Simulation summary

monoclinic HfO₂, Ti dopant on a Hf site neighboring a Si dopant on a Hf site
functional: HSE
binding energy of the complex for Fermi level in the middle of the gap (isolated defects minus complex): 0.30 eV
binding energy of the complex for neutral pair from neutral constituents (isolated defects minus complex): 0.30 eV